First-principles data

Formula, Space group, Case, Method, Remark, Result
Sn5Ge3Si4, P3m1, -, GFN1-xTB (tight binding), -, C44 16.70 GPa; ν (Hill average) 0.333; empirically estimated Vickers hardness 3.521 GPa
Mg3Sc3CuGe2, P31m, "point defect Sb_Ge, 1 of 6 replaced", r²SCAN-L, doubtful: it includes the strain energy of another functional's geometry, substitution energy 0.14 eV
Zr3As2, -, "film, in (001) orientation,, roughly 10 Å in thickness, outermost Zr sites occupied by Ta", WC, -, theoretical Eg 0.00 eV
Y4AsTe3, I4/mmm, -, HSE, -, DOS near EF (about ±0.2 eV) 0.364 states/eV per atom
BaNbRhO6, P312, -, GGA-PBEsol, without LO-TO splitting, highest phonon wavenumber at q = 0 (without LO–TO splitting) 690 cm-1
Hf5In2, -, "(100) film, about 13 Å thick ({211} on the underlying cubic axes), with Sc for the outermost Hf", HSE, -, work function 3.29 eV
ScInS3, -, sheet, r²SCAN, -, ionization potential 6.77 eV
RbTlAu2I4, I222, "(001) surface plane, 4.3 Å thin film", SCAN+rVV10, doubtful: the result may owe much to the strain of another method's geometry, theoretical smallest valence-to-conduction band gap at the same k-point 3.386 eV
Sn5Se6, C2/m, "(010) surface, 18.4 Å film", HSE, -, DOS near EF (about ±0.2 eV) 0.170 states/eV per atom
CuBO2, I-42d, "point defect In_B, 1 of 10 replaced", HSE, doubtful: it includes the strain energy of another functional's geometry, substitution energy 3.87 eV
ordered Sr0.25Ca0.75O, Pm-3m, "point defect Ag_Sr, 1 of 4 replaced", PBEsol+SOC, -, cell spin magnetic moment 0.995 μB; maximum site-projected spin moment 0.325 μB; magnitude of the largest atomic orbital magnetic moment 0.058 μB
GeSeTe, I212121, -, PET-MAD-S 1.6 (machine-learned potential), -, bulk modulus K 18 GPa
SnGeTe3, -, "In substituting for Ge in a sheet, 1 in 6", r²SCAN+SOC, "doubtful: the average over energy may be far from the value at the Fermi level itself, and can even change the other way", DOS near EF (about ±0.4 eV) 0.379 states/eV per atom
Ba3HfTi2O9, P-3m1, "vanadium-on-Ti substitution, 1 of 4 replaced", r²SCAN, doubtful: the cell's symmetry or starting geometry may have kept it from a lower structure, substitution energy 2.47 eV
Hf4FeIr3, I4/mmm, -, r²SCAN+rVV10, -, DOS near EF (about ±0.4 eV) 0.551 states/eV per atom; degree of spin polarisation around EF 20.22 %; maximum site-projected spin moment 2.041 μB
RbMnO6I, P312, "neutral point defect H_i, 27-atom supercell", r²SCAN, -, cell spin magnetic moment 7.999 μB; maximum site-projected spin moment 2.692 μB
Ba2CePtO6, Fm-3m, "neutral point defect Va_O, 40-atom supercell", HSE, -, theoretical widest gap in the density of states around EF 2.800 eV; theoretical ε(lowest unoccupied) − ε(highest occupied) 2.800 eV
ZrTiTeSe2S, P2/m, -, rev-vdW-DF2, -, volume 23.8 Å³/atom
CdAl4As4Se, R3m, "(11-20) surface plane, 4.0 Å thin film", HSE, -, mean nearest-neighbor separation 2.397 Å; height difference between the highest and lowest nuclei in the film 2.586 Å; shortest nearest-neighbor distance 2.359 Å
Pt3SeTe5, P31m, -, r²SCAN, -, theoretical Eg 0.00 eV
Nb2Mo3, R-3m, "(11-20) surface plane, 9.0 Å thin film", GGA-PBEsol, -, DOS near EF (about ±0.2 eV) 0.772 states/eV per atom
Y5ZrN6, C2/m, "point defect O_N (site 1 of 2), 1 of 18 replaced", rVV10, -, DOS near EF (about ±0.4 eV) 0.159 states/eV per atom
Fe5Ir4, I4/mmm, "(100) surface, 7.8 Å film", r²SCAN, -, DOS near EF (about ±0.2 eV) 1.127 states/eV per atom; degree of spin polarisation around EF -20.19 %; maximum site-projected spin moment 3.262 μB
L12 Fe3Pt, Pm-3m, "W substituting for Pt, 1 in 8", PBEsol+SOC, -, DOS near EF (about ±0.4 eV) 1.261 states/eV per atom; cell spin magnetic moment 58.69 μB; maximum site-projected spin moment 2.480 μB; magnitude of the largest atomic orbital magnetic moment 0.081 μB